DFT (r2SCAN) run on orthorhombic Al2Se3 [Pna2_1, #33], at 6 gigapascals (remark: doubtful) finished: m_e* = 0.38 m_e